{"formula": "activated complex in the gas-phase protolytic reaction between Ti(OH)3Cl and H2O that yields Ti(OH)4 and HCl", "case": "singlet path", "xc": "ωB97X-D3(BJ)", "Ti-Cl distance (breaking bond) [Å]": 3.09, "Mayer bond order of the scissile titanium–chlorine bond": 0.25, "H-O distance (breaking bond) [Å]": 1.24, "Mayer bond order of the scissile hydrogen–oxygen bond": 0.39, "bond-forming Ti···O distance [Å]": 1.94, "Mayer bond order of the developing titanium–oxygen bond": 0.67}